Simulation summary

Task: estimate the r²SCAN+rVV10 result for a Co atom (in C11H10Co2O5; bonded to 5 C, and to Al of the surface) of the adsorbed product of the step CCTBA → CO* + C11H10Co2O5* (CCTBA dissociates at its Co-C bond) on clean Al(111) surface (surface concentration Γ = 0.91 nm⁻²) (remark: the product may have lower forms).
Answer: distance from Co to its nearest bonded C neighbour 1.76 Å, Co-C bond length (max) 2.04 Å, Co–Al bond length to the surface 2.86 Å and perpendicular height above the outermost heavy atom of the adsorbate-free substrate 3.5 Å